Computed values

formula  symmetry  theory  result
orthorhombic HfO2  Pbcn  r2SCAN  C11 312 GPa; C12 174 GPa; C13 171 GPa; C22 264 GPa; C23 88.6 GPa; C33 319 GPa
monoclinic CrAuO4  P21/m  r2SCAN+U  C11 79.9 GPa; C12 36.7 GPa; C13 17.0 GPa; C22 66.4 GPa; C23 28.9 GPa; C33 29.4 GPa
monoclinic U2FeSe5  C2/c  r2SCAN  C11 113 GPa; C12 49.1 GPa; C13 52.1 GPa; C22 90.2 GPa; C23 64.0 GPa; C33 127 GPa
tetragonal Al4GaZn3Ca2  P-4m2  r2SCAN  C11 118 GPa; C12 24.2 GPa; C13 49.9 GPa; C33 111 GPa; C44 41.1 GPa; C66 41.5 GPa